## Sr3Au2Ge2, (001) film, about 14 Å thick (on the ordered crystal's own axes), with Na for the outermost Sr
PBEsol results
work function: 2.8 eV

## AlGa5N5As in P3, neutral V_N defect (site 3 of 3), 36-atom cell
LDA results
net spin moment of the cell: 0.923 μB
largest spin moment on one atom: 0.188 μB

## yttrium ruthenium palladium silicide (YRuPdSi2) in I-4m2, Ga_Si defect, 1 in 10
r2SCAN+SOC results
remark: doubtful: it includes the strain energy of another functional's geometry
substitution energy: 0.6 eV

## magnesium hafnium arsenide (MgHfAs2) in R-3m
HSE06 results
calculated band gap: 0.0 eV

## lutetium scandium oxide (LuScO2) in R-3m
r²SCAN results
lattice constant a: 3.467 Å
lattice constant c: 18.28 Å

## cesium hexafluorostannate in Fm-3m
SevenNet-0 (machine-learned potential) results
bulk modulus: 12 GPa

## W3MoCr2 in P4/mmm, (110) surface, 8.6 Å film
HLE17 results
work function: 5.1 eV

## Cu3AsS4 in Pmn21, Mo substituting for As, 1 in 4
PET-OMat-S (machine-learned potential) results
substitution energy: -1.2 eV